Stillinger-Weber (force field) predicts that CdHg₃Se₂Te₂ (Cmm2) (remark: without LO-TO splitting) has a maximum zone-center phonon frequency (no LO-TO splitting) of 223 1/cm.